Simulation summary

stannite copper zinc tin selenide, iron at the copper position (Fe<sub>Cu</sub>), on 1 of 10 sublattice sites | r2SCAN meta-GGA | lattice constant a 5.702 Å | lattice parameter c 11.44 Å | mean distance between the dopant and its 4 nearest neighbours 2.430 Å | volume change per atom 0.621 %
MoWB<sub>4</sub> (space group Cm, #8) | r2SCAN meta-GGA | lattice constant a 5.223 Å | cell parameter along the b axis 3.013 Å | lattice parameter c 7.189 Å | ρ 9.775 g/cm3 | nearest-neighbor distance averaged over all atoms 1.936 Å | average bond length from W to its 10 closest atoms 2.341 Å